Calculated properties

Within DFT (PBEsol), Sn substituting for In (site 3 of 3) in Au5Ag6In3 (P3m1) (16.7% Sn) is found to have a DOS within ~0.4 eV of EF of 0.294 states/eV per atom.

Ti on the vanadium site (site 1 of 3) in tetragonal PdRh4V5 (No. 123) (20% Ti) was studied in LAK, where its DOS within ~0.4 eV of EF equals 1.019 states/eV per atom.

Ag substituting for Al (site 1 of 2) in D022 NbAl3 (I4/mmm) (1 in 27) was studied in r2SCAN+SOC, where its DOS within ~0.4 eV of EF equals 0.258 states/eV per atom.

Within HSE06 hybrid DFT, Mo on the vanadium site in trigonal CNbSnV (No. 164) (1 in 8) is found to have a DOS within ~0.4 eV of EF of 0.418 states/eV per atom.

tetragonal Pt2TaW5 (No. 115) was studied in HSE06 hybrid DFT, where its DOS within ~0.4 eV of EF equals 0.673 states/eV per atom.

Within DFT (PBEsol), the neutral Mn vacancy in tetragonal Al5Mn2Y (No. 139) (32-atom cell) is found to have a DOS within ~0.4 eV of EF of 0.525 states/eV per atom, a spin polarization around the Fermi energy of -22.58 %, a total magnetization of the cell of 15.22 μ_B and a maximum local spin moment of 2.461 μ_B.

Within DFT (PBEsol), Ag on the Mg site (next to 6 Mg, 4 Sr and 2 Zn) in orthorhombic Mg4SrZn (No. 51) (1 in 16) is found to have a DOS within ~0.4 eV of EF of 0.490 states/eV per atom.

Neutral Sn on the Hf site in trigonal HfS2SnTe2 (No. 164) (24-atom cell) was studied in HSE12s, where its DOS within ~0.4 eV of EF equals 0.172 states/eV per atom.

trigonal CNTi6 (No. 163) was studied in r2SCAN+rVV10, where its DOS within ~0.4 eV of EF equals 0.835 states/eV per atom.

A neutral Ir vacancy (next to 8 Ir and 5 Si) in Ir3CoSi2 (Pmc21) (24-atom cell) was studied in OFR2, where its DOS within ~0.4 eV of EF equals 0.620 states/eV per atom, its spin polarization around the Fermi energy equals -14.11 %, its total magnetization of the cell equals 4.566 μ_B and its maximum local spin moment equals 1.231 μ_B.

Within HSE12, Al on the Ge site (5-fold site) in orthorhombic CuGe2LaNi (No. 67) (1 in 12) is found to have a DOS within ~0.4 eV of EF of 0.292 states/eV per atom.

Ag on the Co site in hexagonal Cl3CoCs (No. 194) (1 in 6) was studied in WC, where its DOS within ~0.4 eV of EF equals 0.654 states/eV per atom, its spin polarization around the Fermi energy equals -73.15 %, its total magnetization of the cell equals 16 μ_B and its maximum local spin moment equals 2.520 μ_B.

Co4Cu (P-6m2) was studied in HISS (remark: doubtful: the cell isn't fully relaxed), where its DOS within ~0.4 eV of EF equals 0.325 states/eV per atom, its spin polarization around the Fermi energy equals -32.08 % and its maximum local spin moment equals 2.184 μ_B.

Within HSEsol, tetragonal AlGaRu4Sc2 (No. 123) is found to have a DOS within ~0.4 eV of EF of 0.730 states/eV per atom.

tetragonal GePt10Sc2Si (No. 139) was studied in r2SCAN+rVV10, where its DOS within ~0.4 eV of EF equals 0.344 states/eV per atom and its mixing energy relative to ScPt5Si and ScPt5Ge in the P4/mmm structure equals 3.782 meV atom⁻¹.

Within r2SCAN meta-GGA, neutral Co on the Al site in tetragonal AlCoTa4 (No. 124) (24-atom cell) is found to have a DOS within ~0.4 eV of EF of 0.859 states/eV per atom.

tetragonal AgCa2CoCuO2S2 (No. 119) was studied in r2SCAN meta-GGA (remark: doubtful: the average over energy may be far from the value at the Fermi level itself, and can even change the other way), where its DOS within ~0.4 eV of EF equals 0.158 states/eV per atom.

monoclinic Bi8SSe5 (No. 12) was studied in r2SCAN+D3(BJ), where its DOS within ~0.4 eV of EF equals 0.143 states/eV per atom.

Within AM05, the neutral Al vacancy in tetragonal AlCu2Ti3 (No. 123) (24-atom cell) is found to have a DOS within ~0.4 eV of EF of 1.248 states/eV per atom.

A neutral S-on-Ge antisite in Sc6Ge2PS3 (C2/m) (36-atom cell) was studied in HSE06 hybrid DFT, where its DOS within ~0.4 eV of EF equals 0.238 states/eV per atom.

Within rev-vdW-DF2, a neutral N interstitial defect in tetragonal Cu5Rh4 (No. 139) (27-atom cell) is found to have a DOS within ~0.4 eV of EF of 0.978 states/eV per atom.

cubic AlCo2Mn (No. 225) was studied in optB88-vdW, where its DOS within ~0.4 eV of EF equals 0.684 states/eV per atom, its spin polarization around the Fermi energy equals 73.20 % and its maximum local spin moment equals 2.582 μ_B.

Within r2SCAN+rVV10, Fe on the Co site in tetragonal CoMoTiV (No. 99) (1 in 8) (remark: doubtful) is found to have a DOS within ~0.4 eV of EF of 0.795 states/eV per atom, a spin polarization around the Fermi energy of 15.66 %, a total magnetization of the cell of 4.733 μ_B and a maximum local spin moment of 1.844 μ_B.

Hg substituting for Ga in CuGaSn2O6 (R3) (1 in 4) was studied in DFT-LDA, where its DOS within ~0.4 eV of EF equals 0.575 states/eV per atom.

Within HLE17, tetragonal GaPt6Y (No. 123) is found to have a DOS within ~0.4 eV of EF of 0.560 states/eV per atom.

Within DFT (PBEsol), Ge on the In site in tetragonal InMg2NbRh4 (No. 123) (1 in 4) is found to have a DOS within ~0.4 eV of EF of 0.399 states/eV per atom.

The neutral Pd vacancy (next to 6 Ag, 2 Mg and 4 Pd) in monoclinic Ag5MgPd6 (No. 12) (36-atom cell) was studied in DFT (PBEsol), where its DOS within ~0.4 eV of EF equals 0.482 states/eV per atom.

Within optB88-vdW, Pt substituting for Ta in TaCr2 (Fd-3m) (1 in 8) is found to have a DOS within ~0.4 eV of EF of 1.043 states/eV per atom.

Within r2SCAN+rVV10, a neutral Y vacancy (next to 3 Hf, 12 Ni and 1 Y) in Y3HfNi8 (R3m) (36-atom cell) is found to have a DOS within ~0.4 eV of EF of 0.746 states/eV per atom.

orthorhombic S3Sc4Sn (No. 65) was studied in DFT-LDA, where its DOS within ~0.4 eV of EF equals 0.477 states/eV per atom.

A neutral B interstitial defect in hexagonal GaPtSc (No. 187) (36-atom cell) was studied in r2SCAN meta-GGA (remark: doubtful: the cells may differ in a second way, such as a distortion that only some of them made, so their differences needn't come from the stated change), where its DOS within ~0.4 eV of EF equals 0.456 states/eV per atom.

Ga on the vanadium site in tetragonal O6V2W (No. 136) (1 in 8) was studied in DFT (PBEsol), where its DOS within ~0.4 eV of EF equals 0.494 states/eV per atom, its spin polarization around the Fermi energy equals 45.49 %, its total magnetization of the cell equals 12.86 μ_B and its maximum local spin moment equals 1.333 μ_B.